crystal & symmetry & case & method & Monte Carlo electron mobility along the field [cm² V⁻¹ s⁻¹] \\
\hline
zinc blende gallium(III) phosphide & F-43m & bands: hse06, direction: fastest, kelvin: 300, field: 100, length: 50 & ensemble Monte Carlo (on r²SCAN's valleys corrected by HSE06) & 370 \\